{"compound": "methanol adsorbed on clean IrO2(110)", "system": "coverage 0.83 × 10¹⁴ cm⁻², molecular state", "method": "vdW-DF2", "remark": "the thin slab distorts", "closest bonding distance of adsorbate O to surface Ir [Å]": 2.16}
{"compound": "OH adsorbed on Ir(111) already carrying 7.8 CO adsorbates per square nanometre", "system": "surface cell area 1.03 nm²", "method": "rev-vdW-DF2", "shortest interfacial O–Ir bond, adsorbate O to surface Ir [Å]": 2.00, "oxygen–hydrogen bond length in the adsorbate [Å]": 0.97}